Computed values

anion dissociation (OCH₂CF₃⁻ → CF₃CHO⁻ + H, gas phase), parent molecule: 2,2,2-trifluoroethoxyl radical by ωB97M-V//ωB97X-D3(BJ) (remark: not checked against measurements) => dissociation energy D_0 3.02 eV
gas-phase dissociation GaMe3(AsH3)⁺ → GaMe3⁺ + AsH3 by ωB97M-V//ωB97X-D3(BJ) (remark: not checked against measurements) => dissociation energy D_0 0.72 eV
gas-phase dissociation CF2=CFCH=CH2⁺ → CH2CCFCF2⁺ + H, parent molecule: 1,1,2-trifluoro-1,3-butadiene by ωB97M-V//ωB97X-D3(BJ) (remark: not checked against measurements) => dissociation energy D_0 3.12 eV
gas-phase dissociation AlCl(OiPr)⁻ → AlCl⁻ + OiPr by ωB97M-V//ωB97X-D3(BJ) (remark: not checked against measurements) => dissociation energy D_0 4.74 eV
gas-phase dissociation Hf(SH)4⁻ → Hf(SH)3⁻ (rearranged) + SH by ωB97M-V//ωB97X-D3(BJ) (remark: not checked against measurements) => dissociation energy D_0 1.83 eV
reaction ZrOF⁺(g) → ZrO(g) + F⁺(g) by ωB97M-V//ωB97X-D3(BJ) (remark: not checked against measurements; a ground state's spin is unsure; spin-contaminated) => dissociation energy D_0 16.61 eV
gas-phase dissociation NO3⁺ (in loosely held pieces) → NO2 + O⁺, parent molecule: the neutral radical of the nitrato ligand by ωB97M-V//ωB97X-D3(BJ) (remark: not checked against measurements; unsure, as CCSD(T) disagrees) => dissociation energy D_0 4.35 eV
the gas-phase dissociation ZrCp2Cl2⁺ → ZrCp2Cl⁺ + Cl by ωB97M-V//ωB97X-D3(BJ) (remark: not checked against measurements) => dissociation energy D_0 2.01 eV
anion dissociation (HfCl₃(NH₃)⁻ → HfCl₂(NH₃) + Cl⁻, gas phase) by ωB97M-V//ωB97X-D3(BJ) (remark: not checked against measurements; spin-contaminated) => dissociation energy D_0 2.67 eV
reaction C₂H₅I⁺(g) → C₂H₅(g) + I⁺(g), parent molecule: iodoethane by ωB97M-V//ωB97X-D3(BJ) (remark: not checked against measurements) => dissociation energy D_0 3.48 eV
gas-phase dissociation InH(NMe2)2⁻ → In(NMe2)2 + H⁻ by ωB97M-V//ωB97X-D3(BJ) (remark: not checked against measurements) => dissociation energy D_0 2.83 eV
reaction SiHClI₂⁺(g, rearranged) → SiHI₂⁺(g) + Cl(g) by ωB97M-V//ωB97X-D3(BJ) (remark: not checked against measurements) => dissociation energy D_0 2.49 eV